First-principles data

gas-phase dissociative ionization e⁻ + IrMeF → IrMe + F⁺ + 2 e⁻ | B2GP-PLYP-D3(BJ)//ωB97X-D3(BJ) (remark: not checked against measurements; a ground state's spin is unsure) | thermochemical threshold at 0 K 21.37 eV
gas-phase dissociative electron attachment e⁻ + SnH2(NCMe) → SnH(NCMe) + H⁻, NCMe: acetonitrile | ωB97M-V//ωB97X-D3(BJ) (remark: not checked against measurements) | thermochemical threshold at 0 K 1.96 eV